Si dangling bond (back-bonded to two Ge and one O) near the HfO2/SiO2/Si0.75Ge0.25(001) interface with Si0.75Ge0.25 strained to Si, 0.4 Å into the Si0.75Ge0.25 from interface 4, the lower (001) face of Si0.75Ge0.25 against SiO2, total charge -1, reaction: Si-H → bare Si + H in a nearby bond | HISS (remark: one path at one site in one model; the bonds that change differ from those named; the same calculation in HSE06 missed its lab check) | energy of the transition state relative to the neutral passivated site alone and an electron at the conduction edge of Si0.75Ge0.25: 2.64 eV | energy of the final state relative to the neutral passivated site alone and an electron at the conduction edge of Si0.75Ge0.25: 1.80 eV